Simulation summary

Q: What does DFT (LDA) give for the (110) surface of AgP3O8 (C2/m) (4.1 Å film)?
A: The calculated E<sub>gap</sub> is 3.28 eV.

Task: estimate the hybrid DFT (HSE06) result for a (100)-oriented tetragonal intermetallic Mn<sub>2</sub>Ga<sub>5</sub> surface (P4/mbm) (4.3 Å thick film).
Answer: calculated E<sub>gap</sub> 0.00 eV